formula	system	theory	remark	result
Cd/Ga<sub>2</sub>AsSb (001) interface	-	r2SCAN with HSE06 band edges	this method failed a lab check: a barrier's change between two contacts on one III–V crystal; this method failed a lab check: a barrier's change between two nitrides or other such compounds on Si or Ge	n-type Schottky barrier height 0.37 eV; p-type Schottky barrier height 0.04 eV
cubic ZnS (100) on top of ZnSiAs<sub>2</sub> (100), coincidence cell 3	-	r2SCAN+rVV10 with dielectric-dependent hybrid r2SCAN band edges	not checked against measurements	valence-band offset (film minus the substrate) -1.34 eV; conduction-band offset (film minus the substrate) 0.85 eV
AlAs (110) on top of K<sub>3</sub>OI (100)	-	r2SCAN+rVV10 with HSE06 band edges	-	valence-band offset (film minus the substrate) -0.48 eV; conduction-band offset (film minus the substrate) -0.85 eV
I-42d ZnSiAs2(101) on I-42d CuAlSe2(101), fit 2	-	r2SCAN+rVV10 with HSE06 band edges	this method missed its lab check	valence-band offset (film minus the substrate) 1.03 eV; conduction-band offset (film minus the substrate) 0.41 eV
crystalline NbVN<sub>2</sub> on an a-ZrO<sub>2</sub> substrate, with 4.5 interfacial O atoms per nm²	-	r2SCAN	a learned potential made the glass	workfunction of the detached gate metal 5.934 eV
P213 CoSi(110) on Fd-3m Ca2Ta2O7(110)	-	r2SCAN+rVV10	this method failed a lab check: work of separation	work of separation (WoS) 0.88 J/m^2
V3Sn on SiGe(110)	-	r2SCAN with HSE06 band edges	this method failed its lab check	n-type Schottky barrier height 0.48 eV; p-type Schottky barrier height 0.56 eV
Nb on InP(110)	-	r2SCAN	-	specific interfacial energy -0.69 J/m^2
Pb/AlGaN<sub>2</sub> (0001) interface	-	r2SCAN with HSE06 band edges	this method failed its lab check	n-type Schottky barrier height 1.54 eV; p-type Schottky barrier height 2.65 eV
CuAl (001) contact to CaHCl (001)	-	r2SCAN+rVV10 with HSE06 band edges	this method failed a lab check: a barrier's change between two metals on one substrate	n-type Schottky barrier height 1.26 eV; p-type Schottky barrier height 3.66 eV
film of HfN (100) on ε-GaSe (0001)	-	r2SCAN+rVV10	-	minimum atom–atom distance between film and substrate 2.81 Å; dipole potential step across the interface -2.01 eV
ZnTe (110) on top of CuInSe<sub>2</sub> (110)	-	r2SCAN+rVV10	this method missed its lab check	conduction-band offset (film minus the substrate) 1.37 eV
NiGe(101)/Ge(111), Cl interstitial at the interface	1.79 x 10^14 cm^-2	HSE06	another sort of site lies lower; a lone dopant may differ; an idealized interface; the same calculation in r2SCAN failed its lab check	energy change on moving from the main interface site to an interstitial site in the bulk of germanium 2.53 eV; site energy w.r.t. the main interface site (substituting for Ge, 1st NiGe atomic layer) -0.50 eV; relative energy of the interface interstitial (main interface site as zero) 0.00 eV; energy of an interstitial in NiGe away from the interface, relative to the main interface site 3.80 eV
film of RuAl (111) on Bi<sub>2</sub>Se<sub>3</sub> (0001)	-	r2SCAN+rVV10	this method failed a lab check: work of separation	work of separation (WoS) 2.18 J/m^2
Mo<sub>2</sub>GaC (0001) contact to tetragonal ZrO<sub>2</sub> (001)	-	r2SCAN+rVV10 with HSE06 band edges	this method failed a lab check: a barrier's change between two metals on one substrate	n-type Schottky barrier height 1.35 eV; p-type Schottky barrier height 4.34 eV
film of Nb<sub>2</sub>B<sub>3</sub> (010) on hexagonal MoS<sub>2</sub> (0001)	-	r2SCAN+rVV10	-	minimum atom–atom distance between film and substrate 2.41 Å; dipole potential step across the interface -0.75 eV